First-principles data

Compound & Symmetry & Method & Remark & Enthalpy of mixing ΔH$_{mix}$ from the Pmmm end members Pb$_4$S$_3$Se and Pb$_4$Te$_3$Se [meV per atom] \\
\hline
orthorhombic Pb$_4$Te$_2$SSe & Pmmm & HSE06 & doubtful: it includes the strain energy of another functional's geometry & 49.31 \\